Calculated properties

Formula; Space group; Functional; Hole effective mass (harmonic mean over directions) [mₑ]; Excess enthalpy over a mechanical mixture of Pm InAl5Sb6 and Pm InAl5As6 [meV atom⁻¹]
InAl5SbAs5; Pm; PBEsol; 0.205; 19.90